Within SOGGA, C3N4Zr7 (Cm, monoclinic) is found to have an average DOS within approximately ±0.4 eV of the Fermi level of 0.242 states/eV per atom.

Ag8Sn (I4/mmm) was studied in MS-B86bl (remark: doubtful), where its average DOS within approximately ±0.4 eV of the Fermi level equals 0.260 states/eV per atom.

A neutral Te monovacancy (V_Te) (site 1 of 3) in a sheet of Hf2PtSe3Te3 (27 atoms per supercell, pure elements as reference) was studied in vdW-DF3-opt2 (remark: doubtful: it includes the strain energy of another functional's geometry), where its formation enthalpy equals 0.95 eV.

Within DFT (PBEsol), a thin (100)-oriented layer of Ga3Ta5 (~10 Å thick) is found to have a workfunction of 4.47 eV.

Co2IrTi3 (P-3m1, trigonal) was studied in SevenNet-0 (machine-learned potential), where its arithmetic mean of the Voigt and Reuss shear moduli equals 17.72 GPa, its Young's modulus E in the Hill approximation equals 51.38 GPa, its c11 equals 224.7 GPa, its c12 equals 154.7 GPa, its c13 equals 132.6 GPa and its c33 equals 239.3 GPa.

A (100) slab of MgSe3Zn2 (I-4m2, tetragonal) (6.1 Å thick) was studied in HSE06 hybrid DFT, where its electron affinity (EA) equals 3.32 eV.

A (10-10) slab of AuIn3Ni2Y3 (P-62m, hexagonal) (6.5 Å thick) was studied in AM05 (remark: doubtful: it includes the strain energy of another functional's geometry), where its surface energy equals 1.56 J m-2.

La on the Sc site (La_Sc) (site 3 of 4) in O9Sc4Y2 (Cm, monoclinic) (1-in-8 replacement) was studied in r2SCAN meta-GGA, where its calculated largest energy gap near the Fermi level equals 4.193 eV and its calculated electronic gap between occupied and empty levels equals 4.193 eV.

A (010) slab of Mo13V2 (P-1, triclinic) (12.7 Å thick) was studied in DFT (PBEsol), where its workfunction equals 4.16 eV.

S on the Se site (S_Se) in ordered Mg0.25Cd0.25Zn0.5Se (I-42m, tetragonal) (1-in-16 replacement) was studied in B3LYP, where its calculated largest energy gap near the Fermi level equals 2.720 eV and its calculated electronic gap between occupied and empty levels equals 2.720 eV.

Within HISS, a (110) slab of IrPtSc2 (P4/mmm, tetragonal) (9.1 Å thick) (remark: doubtful: it includes the strain energy of another functional's geometry) is found to have a surface energy of 1.69 J m-2.

Within HSE06+D3(BJ), neutral antisite Se on the Sn sublattice (Se_Sn) in OSe2SnY (P4/nmm, tetragonal) (30 atoms/cell) (remark: doubtful) is found to have an average DOS within approximately ±0.4 eV of the Fermi level of 0.148 states/eV per atom.

Within DFT-LDA, AlPtW6 (Pm-3, cubic) is found to have a calculated electronic band gap of 0.00 eV.

Within r2SCAN meta-GGA, neutral antisite Al on the Ru sublattice (Al_Ru) in Al4CoPtRu2 (Cmmm, orthorhombic) (32 atoms per supercell, pure elements as reference) is found to have a formation enthalpy of 1.13 eV.

MnAg2Au6Cu2 (C2/m) was studied in vdW-DF2 (remark: doubtful: it includes the strain energy of another functional's geometry), where its energy of mixing ΔE_mix (reference states: MnAu8Cu2 and MnAg8Cu2, both in space group C2/m) equals -21.35 meV per atom.

Within DFT (PBEsol), a (001) slab of Au4Cu2Sr3 (C2/m, monoclinic) (8.4 Å thick) is found to have a workfunction of 3.24 eV.

B on the N site (B_N) (site 1 of 2) in β-Cr2N (16.7% B doping) was studied in DFT (PBEsol), where its lattice parameter a equals 4.765 Å, its unit cell dimension c equals 4.344 Å, its average distance from the dopant site to its 6 nearest neighbors equals 1.963 Å and its ΔV_atom/V_atom equals 1.644 %.

Within HSE06 hybrid DFT, AsGaIn2Sb2 (F222, orthorhombic) is found to have a calculated electronic band gap of 0.00 eV.

Within HSE06 hybrid DFT, a neutral Kr interstitial in Cs3YF6 (P-1) (30-atom cell) is found to have a calculated largest energy gap near the Fermi level of 8.120 eV and a calculated electronic gap between occupied and empty levels of 8.120 eV.

Within r2SCAN meta-GGA, GeS2 (I-42d, tetragonal) is found to have a lattice parameter a of 5.661 Å and a unit cell dimension c of 9.032 Å. Experiment gives it a = 5.48, c = 9.14 Å (II).

A (001) slab of Ca2Sr5 (C2/c, monoclinic) (10.6 Å thick) was studied in WC, where its workfunction equals 1.12 eV.

Si substituting for Ga in CuGa4AlTe8 (P-42m) (1 in 8) was studied in HSE06 hybrid DFT (remark: doubtful), where its M_tot per cell equals 0.000 μ_B and its maximum local spin moment equals 0.000 μ_B.

Cl on the P site (Cl_P) (next to 4 Hf and 2 Sc) in Hf5P8Sc3 (R-3m, rhombohedral) (6.25% Cl doping) was studied in r2SCAN meta-GGA, where its average DOS within approximately ±0.4 eV of the Fermi level equals 0.344 states/eV per atom.

Within HSE06 hybrid DFT, Cu2O2S2Sr2Zn (I4/mmm, tetragonal) is found to have an average volume per atom of 15.9 Å3/atom.

Within HSE06 hybrid DFT, Ag substituting for Cu in Cu2SnTe3 (Cm) (1 in 10) (remark: doubtful: it includes the strain energy of another functional's geometry) is found to have a ΔE_sub of 0.14 eV.

Within DFT (PBEsol), In2HfO5 (Cmcm) is found to have a formation energy of -2.29 eV/atom.

Mg3PtRu2Sn3 (P-62m, hexagonal) was studied in HSE03, where its calculated electronic band gap equals 0.00 eV.

Within r2SCAN meta-GGA, Br substituting for S (site 6 of 8) in HfSn2PtS8 (P3m1) (1 in 24) (remark: doubtful: the moment doesn't fit the electron count, so bands are partly filled on this k-mesh) is found to have a M_tot per cell of 0.599 μ_B and a maximum local spin moment of 0.056 μ_B.

Within DFT (PBEsol), a (100) slab of Sc2SnZn2 (P4/mbm, tetragonal) (13.6 Å thick) is found to have a surface energy of 1.35 J m-2.

Al4Ga3N7 (R-3m, rhombohedral) was studied in DD-RSH-CAM+SOC, where its calculated largest energy gap near the Fermi level equals 4.735 eV and its calculated electronic gap between occupied and empty levels equals 4.735 eV.

Cd on the Zn site (Cd_Zn) (site 3 of 3) in AlZn7 (P-6m2, hexagonal) (1-in-21 replacement) was studied in DFT-LDA (remark: doubtful: it includes the strain energy of another functional's geometry), where its ΔE_sub equals 0.77 eV.

A (0001) slab of NbNi3 (P6_3/mmc, hexagonal) (4.3 Å thick) was studied in r2SCAN+rVV10, where its surface energy equals 2.52 J m-2.